First-principles data

Ba2RuFeO6 (space group Fm-3m), uniaxial strain ∥ [111]: +1.5%, transverse dimensions constant; HSE06; net spin moment 0.8 μB/atom